[MACE-MPA-0 (machine-learned potential)] Zn2SnSiAs2P2 in P1: ΔE_f = -0.23 eV/atom
[revTPSS] ordered Zr₀.₅Ti₀.₅VSi in P4mm, no. 99: calculated bandgap energy = 0.00 eV
[r2SCAN+SOC] Mg2SiS4 in I-42m: ΔE_f = -1.30 eV/atom
[PBEsol+D3] Bi₂InTe₂Se₂Cl in Cm, no. 8: ΔE_f = -0.48 eV/atom
[r2SCAN+D3(BJ)] divanadium pentasulfide (V₂S₅) in P2₁/m, no. 11: lowest ω_opt(Γ) (< 0 if imaginary) = 75.76 cm⁻¹
[r2SCAN] ZnAl₂SnN₄ in Pm, no. 6: ΔE_f = -0.78 eV/atom
[r2SCAN-L] ZrSi₂C₃ in Imm2, no. 44: ΔE_f = -0.13 eV/atom
[r2SCAN] ordered Sr₀.₅Ca₀.₅RuGe in P4mm, no. 99: volume per atom = 21.9 Å^3/atom
[r2SCAN] Cd4SeTe3 in Pmm2 (remark: without LO-TO splitting): highest optical phonon frequency at Γ = 173 cm⁻¹
[r2SCAN] lead hafnate (PbHfO₃) in R3̄, no. 148: static dielectric constant ε_0 = 14.0 [expt.: PbHfO3 (Pbam): static permittivity 390 (300 K, at 100 kHz)]
[HSEsol] MnCo₂Pb₃ in Cmmm, no. 65: lowest ω_opt(Γ) (< 0 if imaginary) = 54.19 cm⁻¹
[HSE06] ordered ZnGeP₁.₅As₀.₅ in C2, no. 5: ΔE_f = -0.26 eV/atom
[r2SCAN] Cd2GeO4 in C2/m: average nearest-neighbor distance at the 6-coordinate Ge site = 1.946 angstrom
[PBEsol] GaTaSe₄ in P2/c, no. 13, on the lattice of InTaSe4 (remark: doubtful: differences from other cells or methods may come from unequal k-meshes, smearings or other settings; without LO-TO splitting): highest optical phonon frequency at Γ = 241 cm⁻¹
[PBEsol] AuInAg₂ in P4/mmm, no. 123, on the lattice of AuInSn2 (remark: doubtful): average electron speed at the Fermi level = 8.440 10⁵ m/s
[BEEF-vdW] Sc3Pd in Immm: volume per atom = 21.2 Å^3/atom